First-principles data

At the r²SCAN level, Mg₂Y₂BaC₃ (P1̄, no. 2) shows an energy above competing phases of 61 meV/atom, a cohesive energy of 4.83 eV/atom and a states at Fermi level of 0.35 per eV per atom.
At the r2SCAN+rVV10 level, NiScGa2S5 (R3m) shows an energy above competing phases of 53 meV/atom, a cohesive energy of 4.49 eV/atom and a states at Fermi level of 0.18 per eV per atom.
According to r2SCAN+rVV10, Sc₂BiSe₅ (C2/m, no. 12) has an energy above competing phases of 40 meV/atom and a cohesive energy of 4.39 eV/atom.
At the r²SCAN level, Zn₂PtPd (I4/mmm, no. 139) shows an energy above competing phases of 15 meV/atom, a cohesive energy of 3.79 eV/atom and a states at Fermi level of 0.28 per eV per atom.
According to r²SCAN, Al₂Be₆Mn (Imm2, no. 44) has an energy above competing phases of -13 meV/atom and a states at Fermi level of 0.20 per eV per atom.
According to r2SCAN+rVV10, La2SbO5 (P-1) has an energy above competing phases of 52 meV/atom.
According to r2SCAN+rVV10, Ag6Au2Te3S (Imm2) (remark: with spin-orbit coupling) has an energy above competing phases of 53 meV/atom.
At the r2SCAN+rVV10 level, AlNi₄PSe₄ (P3̄m1, no. 164) shows an energy above competing phases of 32 meV/atom.